Computed values

Compound, Space group, System, Method, Remark, Result
amorphous In-Ga-Zn oxide (In:Ga:Zn = 2:2:1), -, "Ga atom (bonded to 4 O at 1.80 to 1.93 Å), defect-free, quenched sample 1", LAK on r2SCAN geometries, such values missed their lab check; a learned potential made the glass, C_Q (e²qQ/h) of ⁷¹Ga 23.8 MHz
loss of OH from gas-phase Pb(OH)4⁺ to form Pb(OH)3⁺, -, -, ωB97M-V//ωB97X-D3(BJ), not checked against measurements, energy of dissociation at 0 K 0.89 eV
unsupported (010) nanosheet comprising 2 cationic layers of m-HfO2 (P21/c), -, zero adsorbate coverage, r2SCAN+rVV10, not checked against measurements; it may have no barrier to the lower form; only metastable, "average Bader charge per cation in cation layer 1 from each surface, both sides averaged 2.54 e"
single C_Al defect in the first atomic layer of CoAl(110) (Al/Co termination), -, carbon relaxes away from the ideal site, BEEF-vdW on rescaled rev-vdW-DF2 geometries, the same calculation in rev-vdW-DF2 missed its lab check on pure metals; a host atom moved far off its site, "substitutional incorporation energy (C supplied by gaseous CH4 minus 2 H2, displaced Al going to crystalline Al) 4.13 eV; energy of segregation from the corresponding site 4.1 Å deep to this site (negative if favorable) -0.99 eV"
"Ru(0001), with a quarter layer of O in hcp hollows (2×2)", -, "reaction Pt(MeCp)Me3 → C9H15Pt* + H* (dissociative adsorption), 1.01 nm² cell", transition-state theory on rev-vdW-DF2//r2SCAN+rVV10, r2SCAN+rVV10 missed its lab check on barriers, "log10 of the surface reaction rate constant in s⁻¹, starting from the adsorbed state, at 100 °C 1.5; log10 of the surface reaction rate constant in s⁻¹, starting from the adsorbed state, at 200 °C 3.8; log10 of the surface reaction rate constant in s⁻¹, starting from the adsorbed state, at 300 °C 5.3; log10 of the surface reaction rate constant in s⁻¹, starting from the adsorbed state, at 400 °C 6.4"
Ge-Ge bond-breaking step in germanium etching by aqueous F⁻ (cluster model Ge(GeH3)(OH)2-GeH3), -, "direct mechanism with no adduct intermediate, 3 additional explicit waters, etchant concentration 1 mol/L", ωB97M-V/C-PCM//B3LYP-D4, this method missed its lab check; the change with temperature is unreliable; ωB97M-V's barriers for Ge and SiGe are far above those from measured etch rates, log10 of the Eyring rate constant per bond (s⁻¹) at 80 °C and 1 M etchant -3.5
solid Ti(C4H12AsClN2)(NMe2)Cl3 (C4H12AsClN2 has SMILES CN(C)[As](Cl)N(C)C), -, "P21/c phase, molecular solid, 4 formula units in each primitive cell", rev-vdW-DF2, -, density 1.810 g/cm^3; unique-axis cell parameter 15.632 Å
chlorine at the Σ5 [001](210) symmetrical tilt grain boundary in fcc rhodium, -, "dopant on Rh site, 3.1 dopant atoms/nm²", r2SCAN + Landauer transport, this method missed its lab check on pure metals' clean boundaries; may not be converged, solute-induced increase in specific grain boundary resistance 0.188 fΩ m²; specific resistance 0.497 fΩ m²; mean electron reflection probability 53.9 %; Landauer–Büttiker conductance per unit area 1.085 ×10¹⁵ S/m²
gas-phase dissociative ionization e⁻ + InMe2Br → InMeBr + CH3⁺ + 2 e⁻, -, -, ωB97M-V//ωB97X-D3(BJ), not checked against measurements, reaction threshold energy from thermochemistry at 0 K 12.42 eV
amorphous In-Ga-Zn oxide (In:Ga:Zn = 2:1:2), -, "Zn atom (bonded to 4 O at 1.90 to 2.08 Å) (the higher in coupling of 2 such), defect-free, quenched sample 4", r2SCAN, such values missed their lab check; a learned potential made the glass, ⁶⁷Zn quadrupole coupling constant (C_Q) 18.4 MHz; electric-field-gradient (EFG) asymmetry η 0.72
diamond cubic Si, Fd-3m, "Pt on Si's site next to interstitial F, charge 0, spin 1/2, about Cs symmetry, nucleus: F with 2 Si at 1.72 to 1.85 Å, part of the defect, 3.04 Å from the atom with the most spin", r2SCAN on HSE06 geometries, sensitive to the k-mesh, spin-up minus spin-down electron count in the atom's Voronoi cell 0.003 electrons
perovskite SrTiO3 with 1 La for Sr and 1 Na for Sr in 8 formula units, -, "lowest arrangement found, stress-free, space group P-4m2, pseudocubic axes a ≤ b ≤ c", LDA, not checked against measurements, unit-cell dimension a 3.834 Å; b lattice parameter 3.834 Å; lattice constant c 3.868 Å; volume per formula unit 56.86 Å³; mean metal–anion–metal bridging angle between octahedra 168.3 deg
gas-phase dissociation Te(vinyl)2 → Te(vinyl) + C2H3, -, -, PBE0-D3(BJ)//ωB97X-D3(BJ), not checked against measurements, "bond strength (BDE, 0 K) 2.58 eV"
"aqueous conversion of [TeO(OH)2(H2O)] (seesaw, singlet) to [Te(OH)4] (seesaw, singlet)", -, water gained or lost referenced to the liquid, LC-ωPBE-D3(BJ)/SMD//B3LYP-D4 with no outer waters, not checked against measurements, standard Gibbs energy change at 25 °C 0.2 kJ/mol
"Cs single atom on pristine 1H-phase WS2 monolayer, free-standing", -, at the transition state for crossing the sheet, r2SCAN+rVV10, -, out-of-plane distance from the center plane of the sheet 0.00 Å; Cs Bader charge 0.55 e; local magnetic moment on the Cs atom from Hirshfeld partitioning 0.10 μB; net magnetic moment (spin) 1 μB; shortest cesium–tungsten distance 2.43 Å; shortest cesium–sulfur distance 2.70 Å
c-BAs, -, "point defect Mo(B), 1×10²⁰ cm⁻³ of defects in the -1 charge state, neglecting phonon-carrier scattering", r2SCAN + T-matrix and Boltzmann transport, this method missed its lab check on dopants that give free carriers, lattice thermal conductivity at room temperature with defect scattering from the mass difference only 171 W/m·K; lattice thermal conductivity κL at room temperature including only the force-constant perturbation of the defect 163 W/m·K
L12 ZrIr3, Pm-3m, r2SCAN structure, r2SCAN+SOC, -, "resistivity–mean free path product, constant-λ approximation 8.84 ×10⁻¹⁶ Ω m²"
surface reaction AlH(CH3)2Cl(ads) + Ir(CO)3(ads) → Ir(CH3)(CO)3(ads) + AlH(CH3)Cl(ads) on Al/Ir-terminated IrAl(110), -, -, optB88-vdW//rev-vdW-DF2, the same calculation in rev-vdW-DF2 missed its lab check; a bond is so stretched that an adsorbate may be little more than its pieces, transition-state energy relative to the separately adsorbed reactants 1.48 eV
the gas-phase dissociative electron attachment e⁻ + CoCl2Br → CoClBr + Cl⁻, -, -, ωB97M-V//ωB97X-D3(BJ), not checked against measurements, reaction threshold energy from thermochemistry at 0 K -1.95 eV
otherwise H-terminated Ge(110), -, "reaction AsCl3(g) → AsCl2* + Cl* (dissociative adsorption) at two bonded surface atoms (bare Ge and bare Ge), A = 1.36 nm² per surface cell", HSE06-D3(BJ)//r2SCAN+rVV10, not checked against measurements, ΔE_ads before reaction (negative if bound) -0.70 eV; reaction energy relative to the separated reactants -2.37 eV
[Ce(OH)2(H2O)5]⁺ in aqueous solution, -, "distorted capped trigonal prismatic, doublet", B3LYP-D4/C-PCM with no outer waters, -, distance from the most positive H to its bonded O atom 0.970 Å; vibrational ZPE 362.2 kJ/mol; ligancy of Ce 7
gas-phase ion-pair formation e⁻ + Ti(vinyl)Cl3 → Ti(vinyl)Cl2⁺ + Cl⁻ + e⁻, -, -, ωB97M-V//ωB97X-D3(BJ), not checked against measurements, reaction threshold energy from thermochemistry at 0 K 8.24 eV
substitutional N_O in the O-enriched (+5.6 O/nm²) W(110)/m-HfO2(010)/W(110) junction, -, "within the monoclinic HfO2 layer, d = 9.0 Å from the electrode's outermost plane, interface 1, 3 Hf neighbours, 9.4×10¹³ cm^-2", LAK, one site in one model; the defect moves or rebonds away from this site, "charge state at the electrode Fermi level -1 e; number of electrons transferred from the defect to the electrode (Bader) -0.43; qB(N), the net Bader charge -1.72 e"
amorphous In-Ga-Zn oxide (In:Ga:Zn = 4:1:1), -, "In atom (bonded to 4 O and 1 H; to 5 O without the defect; 2.23 Å from the defect) at an O vacancy holding one H (charge +1; as H on metal; the missing O was bonded to 3 In and 1 Ga; nearest metals In at 2.1 Å, Ga at 2.2 Å, In at 2.3 Å, In at 2.7 Å and Zn at 3.0 Å)", LAK on r2SCAN geometries, "such values missed their lab check, which had only other elements; a learned potential made the glass", indium-115 quadrupolar coupling C_Q 287 MHz
InGaZnO4 in the amorphous phase, -, "O atom (bonded to 2 In and 1 Ga; 3.13 Å from the defect) at an O vacancy holding two H (charge +2; as one H on metal and a hydroxyl; the missing O was bonded to 2 Ga and 1 Zn; nearest metals Ga at 2.0 Å, Zn at 2.1 Å, Ga at 2.5 Å, Ga at 3.1 Å and In at 3.4 Å)", r2SCAN, "not checked against measurements; a learned potential made the glass; without the cell's charged background, about 0.2 eV higher per unit of positive charge; with the core hole its sign may differ", "O 1s binding energy shift in the initial-state approximation, relative to the O mean in the pristine film 0.13 eV; defect-induced initial-state shift in the O 1s binding energy of the same atom 0.15 eV"
"1.85 at.% Al-substituted Si (Fd-3m, impurity density 9.2×10²⁰ cm⁻³)", -, "non-SOC calculation, ordered array of neutral impurities, host at its undoped r2SCAN lattice constants", LAK on r2SCAN geometries, the same calculation in HSE06 missed its lab check, hole optical mass from rigid-band filling of the pure host to the same carrier concentration 0.387 m0; unscreened plasma energy of the undoped host in the rigid-band approximation at the same hole concentration 1.81 eV
reaction chain-C6* → 2 CCC* on Si-terminated MnP-type RhSi(011) (axes b < a < c), -, chain-C6: a chain of bare carbon atoms, harmonic transition-state theory on RPBE//rev-vdW-DF2, -, log10 k_fwd (s⁻¹) at 200 °C -5.1; log10 k_fwd (s⁻¹) at 300 °C -2.0; log10 k_fwd (s⁻¹) at 400 °C 0.1; base-10 logarithm of the per-site reverse rate constant in s⁻¹ at 300 °C and unit coverages 9.3
OH-terminated amorphous SiO2 (4.1 OH nm⁻²), -, "band of the Si-I stretch of I bonded to Si (mixed with the skeletal bend at SiH2 bonded to I and O; one mode per cell) at the reacting site after the step O-H* + SiH2I2 → O-SiH2I* + HI, in-plane cell area of 1.5 nm²", rev-vdW-DF2, "such values missed their lab check in r2SCAN+rVV10; one small patch, and a learned potential made the glass; the product may have lower forms; less sure, as it couples to atoms that were held", harmonic vibrational wavenumber ν̃ 345 cm-1
gaseous PH⁻, -, "doublet, anion of: phosphorus monohydride", ωB97X-D3(BJ), -, zero-point vibrational energy (ZPVE) 0.142 eV; harmonic frequency ωe 2298 cm-1
clean W(110) vs. amorphous SiO2 with 4.1 OH/nm², -, "initial uptake of (cyclopentadienyl)tris(dimethylamido)hafnium after the inhibitor bis(dimethylamino)dimethylsilane (100 Pa; a full layer wherever it stays), at 10 Pa precursor", transition-state theory on rev-vdW-DF2//r2SCAN+rVV10 (no better than guessing on published processes), "this method missed its lab check on sticking probabilities; first steps on ideal surfaces, not a film's selectivity; one patch of a glass that a learned potential made; the slab has a lower form; this approach missed its lab check on selectivity; uptake on SiO2 is rough; uptake on W(110) is rough", log10[uptake rate on W(110) / uptake rate on SiO2] at 150 °C -8.9; log10[uptake rate on W(110) / uptake rate on SiO2] at 250 °C -7.5
the aqueous cleavage of the Si-N bond of Si(NH2)2F-NH2 (a cluster model of silicon nitride) by HF2⁻, -, "3 further explicit waters, etchant at 1 mol/L, associative path", DLPNO-CCSD(T)/CBS//B3LYP-D4 plus ωB97M-V/SMD solvation, this method missed its lab check, "G(reactant complex) − G(separated reactants) at 25 °C 37.7 kJ/mol; relative Gibbs energy of TS1 (Si-F formation, 25 °C, separated reactants taken as zero) 44.7 kJ/mol; Gibbs free energy of the first intermediate (adduct) relative to the separated reactants at 25 °C -34.8 kJ/mol; free energy of intermediate 2 (an adduct) with respect to the isolated reactants at 25 °C -35.6 kJ/mol; Gibbs free energy change ΔG on going from the separated reactants to the second TS (Si–N scission) at 25 °C -14.9 kJ/mol; relative free energy of the product complex (PC) at 25 °C, with the sum of the isolated reactants set to zero -68.6 kJ/mol"
gaseous Cu(OtBu), -, name: (tert-butoxo)copper, ωB97X-D3(BJ), -, Hirshfeld charge on Cu 0.42 e; net Hirshfeld charge on the OtBu ligand -0.42 e